crystal & symmetry & system & functional & remark & result \\
\hline
CdCu$_4$Yb & F$\bar{4}$3m, cubic & neutral Yb-on-Cd antisite defect (YbCd), 24-atom cell & v2-sregTM & doubtful & density of states within about 0.4 eV of the Fermi level 0.425 states/eV per atom \\
Al$_2$CuAgSe$_4$ & I$\bar{4}$2m, tetragonal & - & DFT-r2SCAN & - & formation energy -0.71 eV per atom \\